Calculated properties

compound; space group; theory; logarithmic volume derivative of the magnetic moment; bulk modulus [GPa]
Ta₆VFe; I4/mmm; DFT (r2SCAN); 4.56; 187
Sr8AlRh3O16; I-42m; DFT (r2SCAN); 0.10; 132